Calculated properties

C interstitial inside the layer of free-standing monolayer 2H-MoTe2 / r2SCAN+rVV10 (remark: such values missed their lab check) / transition level above valence band (+2/+1) -0.26 eV / transition level below conduction band (+2/+1) 1.43 eV / transition level relative to the vacuum level (+2/+1) -5.33 eV / transition level above valence band (+1/0) 0.09 eV / transition level below conduction band (+1/0) 1.09 eV / transition level relative to the vacuum level (+1/0) -4.99 eV
substitutional C at one Se site next to a vacant Se site in the same Se plane of freestanding single-layer 2H-WSe2 / r2SCAN+rVV10 + SOC (remark: such values missed their lab check) / transition level above valence band (0/-1) 0.74 eV / transition level below conduction band (0/-1) 0.67 eV / transition level relative to the vacuum level (0/-1) -4.35 eV / transition level above valence band (-1/-2) 1.70 eV / transition level below conduction band (-1/-2) -0.28 eV / transition level relative to the vacuum level (-1/-2) -3.39 eV
ZnSe, Sb_Se center / hybrid DFT (HSE06) (remark: the host's gap may be too narrow; not checked against measurements) / transition level above valence band (+1/0) 0.47 eV / transition level below conduction band (+1/0) 1.95 eV / transition level above valence band (0/-1) 0.98 eV / transition level below conduction band (0/-1) 1.44 eV [lab value: ZnSe (F-43m): defect level above the valence band 1.3 eV (for Sb, acceptor), defect level above the valence band 0.7 eV (for Sb, acceptor, Se site, first of two levels)]
cubic Sc2O3 (Ia-3, #206), Mo_Sc center, on the 8a site with 6 O neighbours at a mean 2.12 Å / r2SCAN with HSE06 band edges (remark: less sure for a partly filled d or f shell; the host's gap may be too narrow) / transition level above valence band (+3/+2) 1.97 eV / transition level below conduction band (+3/+2) 3.72 eV / transition level above valence band (+2/+1) 2.68 eV / transition level below conduction band (+2/+1) 3.01 eV / transition level above valence band (+1/0) 3.23 eV / transition level below conduction band (+1/0) 2.46 eV
t-ZrO2, Cl_O center / hybrid DFT (HSE06) (remark: the host's gap may be too narrow; this method missed its lab check) / transition level above valence band (+1/-1) 5.19 eV / transition level below conduction band (+1/-1) 0.55 eV
WO3 (P21/c, #14), Zr_W center / r2SCAN with HSE06 band edges (remark: less sure for a partly filled d or f shell; the host's gap is unsure) / transition level above valence band (+2/+1) 0.76 eV / transition level below conduction band (+2/+1) 2.34 eV
monoclinic As2Se3 (P21/c), interstitial B / r2SCAN+rVV10 with HSE06 band edges (remark: a lower state may be missing) / transition level above valence band (+1/0) 1.00 eV / transition level below conduction band (+1/0) 1.00 eV / transition level above valence band (0/-1) 1.27 eV / transition level below conduction band (0/-1) 0.73 eV
beta-Si3N4, Nb_Si center, net spin 1 μB at charge -2 and 0 μB at charge -3 / hybrid DFT (HSE06) (remark: one charge is never the lowest (negative U)) / transition level above valence band (-2/-3) 5.72 eV / transition level below conduction band (-2/-3) 0.04 eV
GeSi3 (P-4m2), F on Ge's site, an ordered alloy / r2SCAN with HSE06 band edges (remark: a charge may not be stable; this method missed its lab check) / transition level above valence band (0/-1) 0.83 eV / transition level below conduction band (0/-1) 0.09 eV
bixbyite Y2O3, As_i center / hybrid DFT (HSE06) (remark: a lower state may be missing; the host's gap may be too narrow; this method missed its lab check) / transition level above valence band (+3/+1) 2.90 eV / transition level below conduction band (+3/+1) 2.76 eV / transition level above valence band (+1/-1) 3.51 eV / transition level below conduction band (+1/-1) 2.15 eV / transition level above valence band (-1/-3) 4.03 eV / transition level below conduction band (-1/-3) 1.62 eV
cubic BAs (F-43m), vacancy of B, in its lowest form at each charge / DFT (r2SCAN) (remark: the spin is unsure; not checked against measurements) / transition level above valence band (0/-1) 0.46 eV / pressure coefficient of the transition level's height above the valence band (0/-1) -7 meV/GPa / pressure coefficient of the transition level's depth below the conduction band (0/-1) 0 meV/GPa
amorphous indium zinc oxide (In:Zn = 1:5 in atomic ratio) with interstitial oxygen, at a site where it rests at charge 0 as a peroxide ion, with O bonded to In at 2.13 Å, In at 2.44 Å, and O bonded to Zn at 1.97 Å, Zn at 2.07 Å, In at 2.22 Å / hybrid DFT (HSE06) (remark: a learned potential made the glass; not checked against measurements, and a related check on crystals missed; one site in one model) / transition level above valence band (0/-2) 1.21 eV
an extra Mo atom in hydrogenated amorphous silicon carbide (SiC:H) with 42% H, mean over cells' lowest sites / DFT (r2SCAN) (remark: not checked against measurements; the glass is a bond-switching model; inside a band) / transition level above valence band (+2/+1) -0.01 eV
α-quartz SiO2 (P3221, #154), (F_i + H_i) complex, net spin 1 μB at charge +1 and 0 μB at charge 0, in a metastable form at charge 0 / DFT (r2SCAN) (remark: one charge would lose its carrier to a band; this method missed its lab check) / transition level above valence band (+1/0) -0.18 eV / transition level below conduction band (+1/0) 6.78 eV
adjacent Se vacancies on opposite sides of the layer in free-standing monolayer 1T-PtSe2 / hybrid DFT (HSE06) (remark: an unsure charge correction; such values missed their lab check) / transition level above valence band (+2/+1) -0.27 eV / transition level below conduction band (+2/+1) 2.25 eV / transition level relative to the vacuum level (+2/+1) -6.40 eV
GaAs, Hf_Ga center, net spin 0 μB at charge +1 and 1 μB at charge 0 / DD-r2SCAN / transition level above valence band (+1/0) 1.28 eV / transition level below conduction band (+1/0) 0.07 eV